Computed values

MgTiGeO$_5$ (Amm2), -1.2% biaxial strain in the (010) plane by PBEsol => maximum first-shell bond length around magnesium 2.236 angstrom, strain perpendicular to the (010) plane 1.135 %
MgCo$_2$O$_4$ (Pmmn), -1.2% biaxial strain in the (100) plane by r2SCAN => maximum first-shell bond length around magnesium 2.167 angstrom, strain perpendicular to the (100) plane 0.610 %
MgMnF4 (Cmmm), +3% uniaxial strain along [010] by PBE => maximum first-shell bond length around magnesium 2.062 angstrom, mean lateral strain ε$_{lat}$ -0.428 %
MgPd$_3$ (Cmmm), -2.4% uniaxial strain along [001] by PBE => maximum first-shell bond length around magnesium 2.877 angstrom, mean lateral strain ε$_{lat}$ 0.913 %
thortveitite-type Mg$_2$As$_2$O$_7$, -0.8% uniaxial strain along [100] by PBEsol => maximum first-shell bond length around magnesium 2.151 angstrom, mean lateral strain ε$_{lat}$ 0.257 %
Li$_4$BaMgSi$_2$ (Pmm2), -1.2% biaxial strain in the (100) plane by PBEsol => maximum first-shell bond length around magnesium 3.389 angstrom, strain perpendicular to the (100) plane 0.534 %
Mg$_3$Cu$_5$ (C222), +2% uniaxial strain along [001] by PBEsol => maximum first-shell bond length around magnesium 2.816 angstrom, mean lateral strain ε$_{lat}$ -0.674 %
Mg$_2$GeO$_2$S$_2$ (Cm), +2.4% biaxial strain in the (001) plane by PBEsol => maximum first-shell bond length around magnesium 2.596 angstrom, strain perpendicular to the (001) plane -0.813 %
MgZn$_2$O$_3$ (Cm), +2% biaxial strain in the (001) plane by PBE => maximum first-shell bond length around magnesium 2.012 angstrom, strain perpendicular to the (001) plane -2.045 %